Calculated properties

* Cr8O21 (P-1): r2SCAN+U calculated EP at the smallest direct gap 0.01 eV, calculated absorption onset offset E_onset − Eg 0.06 eV, birefringence at 589 nm 0.467, refractive index at a wavelength of 589 nm 2.88
* Co6Al5Si (Cmmm): DFT (r2SCAN) shear elastic modulus 129 GPa, modulus of elasticity 316 GPa
* GaCr(BO3)2 (R-3): r2SCAN+U calculated electronic band gap 3.53 eV
* Er3RuC4 (Immm), (001) surface: DFT (r2SCAN) WF 2.17 eV
* CaBi4O9 (P2/c): r2SCAN+rVV10 total magnetic moment per atom 0.00 μ_B/atom
* ilmenite NaBiO3 (R-3): r2SCAN+rVV10 bulk modulus 72 GPa
* Ti4CN3 (R-3m): a calculation of the electrons' pair interaction (RPA screening on LDA's bands, with Morel-Anderson retardation) Coulomb pseudopotential μ* for a phonon energy of 25 meV 0.09
* Ti5Ru(111) surface (C2/m): DFT (r2SCAN) surface formation energy 2.23 J m⁻²
* Y3Ni2Ge3 (Cmcm): DFT (r2SCAN) ρ_calc 6.58 g/cc, ΔE vs. competing phases -8 meV per atom, cohesion energy 5.04 eV per atom, N(EF) 0.30 per eV per atom
* Li3LuCl6 (C2): DFT (r2SCAN) ρ_calc 3.13 g/cc, ΔE vs. competing phases 4 meV per atom, cohesion energy 3.95 eV per atom
* SrCu2O3 (Cmmm), temperature: 300: hybrid DFT (HSE06) (remark: without scattering by spins) BTE-calculated κ_latt in the direction of easiest heat flow at 300 K (DFT-HSE06) 10.58 W/m-K, Tr(κL)/3 of the isotope-pure crystal at 300 K from the phonon Boltzmann equation with HSE06 7.73 W/m-K, lattice thermal conductivity κa at 300 K (Boltzmann transport, HSE06 hybrid functional) 10.58 W/m-K, lattice contribution to the thermal conductivity along b at 300 K (Boltzmann transport, HSE06 hybrid functional) 8.26 W/m-K, lattice thermal conductivity along the c axis at 300 K (BTE, HSE06) 4.22 W/m-K
* Ga2GeTe (I-42d), start: r²SCAN: G₀W₀@r2SCAN lowest direct Eg^QP (G0W0 from r2SCAN) 1.16 eV, smallest vertical gap minus band gap by single-shot GW on r2SCAN orbitals 0.00 eV